Computed values

When Zr5Co2Au (#140) is calculated with r2SCAN, the states at the Fermi level per eV per atom of its element (Zr 4d) is 0.69, the states at the Fermi level per eV per atom of its element (Co 3d) is 0.54 and the states at the Fermi level per eV per atom of its element (Au 5d) is 0.062.